an O vacancy with added H near the interface of amorphous SiO2 on amorphous InGaZnO4 (model 2), 0.4 Å into the amorphous SiO2 from interface 1; TASK (remark: one site in one model; a metastable level in HSE06; the same calculation in HSE06 missed its lab check); 0/-1 CTL referenced to the VBM of amorphous InGaZnO4 1.61 eV
N on O's site near the interface of amorphous Al2O3 on amorphous InGaZnO4, 2.5 Å into the amorphous InGaZnO4 from interface 1; r2SCAN (remark: one site in one model; a metastable level in HSE06; the glass itself may hold the carrier; includes a wider rearrangement of the stack; the same calculation in HSE06 missed its lab check); +1/0 CTL referenced to the VBM of amorphous InGaZnO4 0.96 eV